Simulation summary

TaLi7O6 [No. 146] / GLLB-SC (remark: doubtful: the result may have an error that comes from the set-up or the analysis) / mean electron mass: 2.86 electron masses
C20H16Br2 [P-1] / rVV10 (remark: doubtful) / mean electron mass: 1.54 electron masses